Simulation summary

r2SCAN meta-GGA predicts that a neutral Ca vacancy in CaPtAs [I41md] (site 4a at 0 0 0.17, Ca-rich) has a unrelaxed formation energy of 4.22 eV and a change of net moment of 0.0 μB. r²SCAN+rVV10 gives the (101) KSnC2O4F surface [P2_1/c] (terminated by 2 O (out of 3 O), with SnC, C, O (out of 3 O) and OF beneath) a surface energy of 0.27 J/m2. DD-RSH-CAM gives P on In's site in CuPt-ordered In2AsP [R3m] (site 3a at 0 0 0) a transition level above valence band (+2/+1) of 0.85 eV, a transition level below conduction band (+2/+1) of 0.02 eV, a transition level above valence band (+1/0) of 0.87 eV and a transition level below conduction band (+1/0) of 0.00 eV. r2SCAN meta-GGA predicts that the (110) face of hardystonite (ZnCa2Si2O7) (terminated by half a layer of Zn, with 2 O beneath) has a surface energy of 1.25 J/m2. r²SCAN+rVV10 predicts that the (100) Sb4P6Se18 surface [P2_1/c] (terminated by 2 Se, with Se beneath, from the bulk band edges) has an ionization energy of 5.62 eV. r2SCAN meta-GGA gives the (103) surface of SrCo2As2 [I4/mmm] (ending in Co over As) an outer atoms move out from slab middle (Co) of -0.37 Å. HSE06 hybrid DFT gives a random substitutional alloy of (LaxGd1−x)2O3 (x = 0.75) [Ia-3] a theoretical band gap of 4.94 eV. r²SCAN with HSE06 band edges gives a chromium substitutional on titanium (Cr_Ti) in β-barium orthotitanate (under the most favorable growth conditions for the defect) (remark: Its formation energy is below zero at every Fermi level, so either the crystal takes up this defect in bulk, or a competing phase that would limit it isn't listed) a formation energy with Fermi level in mid gap of -0.14 eV. r²SCAN+rVV10 predicts that the (01-2) surface of C22H18CuLu2N2O18 [P-1] (ending in 2 H over H (out of HO), half a plane of C, O (out of HO), O and C3H, from the bulk band edges) has an electron affinity of 3.69 eV. r²SCAN+rVV10 with HSE06 band edges gives Cl on S's site in CsPrS2 [R-3m] (in the growth that favours it most) (remark: further charges may be stable) a formation energy with Fermi level in mid gap of -0.36 eV. r2SCAN meta-GGA predicts that the (001) Ag3SbS4 surface [I-42m] (terminated by half a layer of Ag, with 2 S beneath, from the bulk band edges) has an ionization energy of 5.46 eV. r2SCAN meta-GGA gives the (100) B2 AlIr surface (terminated by half a layer of Al, with Ir beneath) an outer atoms move out from slab middle (Al) of -0.22 Å.